DFT results

Calculations on the band of the bend of OH bonded to Ru and Si (one mode per cell) at the reacting site before the step O-Ru(EtCp)* + N2H4 → O-Ru(NHNH2)* + EtCpH (earlier: Ru(EtCp)(dmpd) binds at O-H and loses dmpd as Hdmpd; dmpd = 2,4-dimethylpentadienyl) on low-cristobalite SiO2(101) (single-silanol coverage: 4.9 nm⁻²) (in-plane cell area of 1.6 nm²) with rev-vdW-DF2 (remark: not checked against measurements) yield an IR intensity per cell with the field normal to the surface of 0.4 km/mol.